First-principles data

| Crystal | Space group | System | Functional | Result |
|---|---|---|---|---|
| SnSeS | #74 | - | r²SCAN | polycrystalline shear modulus in the Voigt-Reuss-Hill approximation 26.49 GPa; VRH-averaged elastic modulus E 65.39 GPa; alloy formation enthalpy from the Fd-3m parent compounds SnS2 and SnSe2 4.227 meV per atom; Hill-averaged Poisson ratio 0.234; aggregate compressional wave velocity VP 3.909 km s⁻¹; shear sound speed (polycrystalline) 2.303 km s⁻¹ |
| (10-10)-oriented wurtzite MgTe surface | - | 11.9-Å-thick slab | SCAN | E_vac − E_CBM 3.1 eV |